Computed values

1. MgLi₂SiTe₄ (I-42m), under uniaxial strain of -2% in the [100] direction: MACE-MPA-0 (machine-learned potential) strain energy E$_{s}$ 0.792 meV atom⁻¹, applied uniaxial stress (σ > 0 for tension) -0.399 GPa
2. TcBa$_{2}$H$_{7}$ (Cm), shear strain of +4.5% between the [001] and [010] directions: DFT-PBEsol strain energy E$_{s}$ 0.668 meV atom⁻¹, stress in shear 0.348 GPa
3. ZnO (F-43m), -1.6% biaxial strain in the (110) plane: vdW-DF2 strain energy E$_{s}$ 3.904 meV atom⁻¹, mean biaxial stress (tension positive) -3.238 GPa
4. half-Heusler ScPdSb (F-43m), +1.5% biaxial strain in the (001) plane: DFT-PBEsol strain energy E$_{s}$ 4.477 meV atom⁻¹, mean biaxial stress (tension positive) 2.342 GPa
5. NiAs-type MgTe, (11$\bar{2}$0) plane strained biaxially by +1.5%: MACE-MPA-0 (machine-learned potential) strain energy E$_{s}$ 3.309 meV atom⁻¹, mean biaxial stress (tension positive) 1.296 GPa
6. NbBiO$_{4}$ (Cmc2$_{1}$), (001) plane strained biaxially by +1%: DFT-r2SCAN strain energy E$_{s}$ 2.178 meV atom⁻¹, mean biaxial stress (tension positive) 2.490 GPa
7. MgSr$_{5}$O$_{6}$ (C2/m), (100) plane strained biaxially by +1%: DFT-PBEsol strain energy E$_{s}$ 1.853 meV atom⁻¹, mean biaxial stress (tension positive) 1.877 GPa
8. GaSc$_{2}$N$_{3}$ (I4/mmm), (001) plane strained biaxially by +2%: DFT-r2SCAN strain energy E$_{s}$ 9.114 meV atom⁻¹, mean biaxial stress (tension positive) 6.569 GPa
9. Hg$_{2}$Mg$_{2}$Se$_{3}$Te (P3m1), (0001) plane strained biaxially by -1%: r2SCAN+D4 strain energy E$_{s}$ 1.498 meV atom⁻¹, mean biaxial stress (tension positive) -0.810 GPa
10. PbSnGe$_{3}$Si$_{3}$ (Pm), biaxially strained by +1.6% in the (001) plane, cell otherwise fixed: GFN1-xTB (tight binding) strain energy E$_{s}$ 5.391 meV atom⁻¹, mean biaxial stress (tension positive) 2.008 GPa
11. GaIn$_{4}$P$_{2}$Sb$_{3}$ (R3m), (0001) plane strained biaxially by +1%: DFT-PBEsol strain energy E$_{s}$ 1.926 meV atom⁻¹, mean biaxial stress (tension positive) 1.029 GPa
12. ThSrBr$_{6}$ (R$\bar{3}$), (0001) plane strained biaxially by -1%: DFT-PBEsol strain energy E$_{s}$ 0.366 meV atom⁻¹, mean biaxial stress (tension positive) -0.166 GPa
13. Ni$_{3}$RuSi$_{8}$ (Pm$\bar{3}$m), (001) plane strained biaxially by +1.6%: DFT-r2SCAN (remark: doubtful) strain energy E$_{s}$ 2.849 meV atom⁻¹
14. NaLiAu2Pb2Te4 (P2), -1% uniaxial strain along [100]: DFT-r2SCAN strain energy E$_{s}$ 0.282 meV atom⁻¹, applied uniaxial stress (σ > 0 for tension) -0.290 GPa
15. Pt$_{4}$Cu (I4/m), biaxially strained by +1.6% in the (001) plane, cell otherwise fixed: MEAM (force field) strain energy E$_{s}$ 11.29 meV atom⁻¹, mean biaxial stress (tension positive) 7.470 GPa
16. Se$_{4}$O$_{9}$ (R$\bar{3}$), (0001) plane strained biaxially by -2%: r2SCAN+D3(BJ)-ATM strain energy E$_{s}$ 3.310 meV atom⁻¹, mean biaxial stress (tension positive) -2.385 GPa
17. Ag2CdI4 (I-42m), +1.2% biaxial strain in the (100) plane: GFN1-xTB (tight binding) strain energy E$_{s}$ 0.482 meV atom⁻¹, mean biaxial stress (tension positive) 0.170 GPa
18. BN (F-43m), +1.6% biaxial strain in the (110) plane: GFN1-xTB (tight binding) strain energy E$_{s}$ 9.140 meV atom⁻¹, mean biaxial stress (tension positive) 15.13 GPa
19. zinc-blende GaAs, +3.6% uniaxial strain parallel to [111]: SG4 strain energy E$_{s}$ 11.13 meV atom⁻¹, applied uniaxial stress (σ > 0 for tension) 4.476 GPa
20. YbCo2 (Fd-3m), +3% biaxial strain in the (001) plane, other dimensions held: SevenNet-0 (machine-learned potential) strain energy E$_{s}$ 10.80 meV atom⁻¹, mean biaxial stress (tension positive) 3.958 GPa
21. Pd$_{5}$Ti$_{3}$ (P4/mmm), (001) plane strained biaxially by +1.5%: MEAM (force field) strain energy E$_{s}$ 3.323 meV atom⁻¹, mean biaxial stress (tension positive) 2.365 GPa
22. SnCu$_{2}$S$_{3}$ (Imm2), (001) plane strained biaxially by +2%: DFT-HSE06 strain energy E$_{s}$ 3.880 meV atom⁻¹, mean biaxial stress (tension positive) 1.521 GPa
23. BeCN2 (I-4m2), -1% uniaxial strain along [001]: DFT-r2SCAN strain energy E$_{s}$ 1.259 meV atom⁻¹, applied uniaxial stress (σ > 0 for tension) -4.055 GPa
24. SiGe (Pmma), (010) plane strained biaxially by +3%: PET-OMat-S (machine-learned potential) strain energy E$_{s}$ 19.72 meV atom⁻¹, mean biaxial stress (tension positive) 4.558 GPa
25. Ga$_{2}$AlPAs$_{2}$ (I$\bar{4}$m2), under uniaxial strain of +3% in the [100] direction, other dimensions fixed: SevenNet-l3i5 (machine-learned potential) strain energy E$_{s}$ 7.347 meV atom⁻¹, applied uniaxial stress (σ > 0 for tension) 3.431 GPa
26. Ga2AlN3 (I-4m2), -2.25% biaxial strain in the (110) plane: PBEsol+D3(BJ) strain energy E$_{s}$ 9.579 meV atom⁻¹, mean biaxial stress (tension positive) -6.429 GPa
27. AlScN$_{2}$ (P3m1), -2.25% uniaxial strain parallel to [11$\bar{2}$0]: OFR2 strain energy E$_{s}$ 3.739 meV atom⁻¹, applied uniaxial stress (σ > 0 for tension) -4.328 GPa
28. Ta$_{2}$O$_{5}$ (Pmmn), (100) plane strained biaxially by +1.6%: PET-OMAD-S (machine-learned potential) (remark: doubtful) strain energy E$_{s}$ 8.035 meV atom⁻¹, mean biaxial stress (tension positive) 5.440 GPa
29. Ru$_{5}$TaSi$_{4}$ (P4/mmm), biaxially strained by +1.5% in the (110) plane, cell otherwise fixed: DFT-HSE06 (remark: doubtful) strain energy E$_{s}$ 10.06 meV atom⁻¹
30. Cu2SnCl6 (R3), -3% biaxial strain in the (0001) plane: r2SCAN+D3(BJ)-ATM+SOC strain energy E$_{s}$ 9.456 meV atom⁻¹, mean biaxial stress (tension positive) -2.368 GPa
31. RbKAlF5 (Pmmm), +4.5% shear strain between [010] and [100]: vdW-DF3-opt2 strain energy E$_{s}$ 1.656 meV atom⁻¹, stress in shear 0.699 GPa
32. wurtzite AlSb, (0001) plane strained biaxially by -1.5%: PET-MAD-S 1.6 (machine-learned potential) strain energy E$_{s}$ 4.942 meV atom⁻¹, mean biaxial stress (tension positive) -1.812 GPa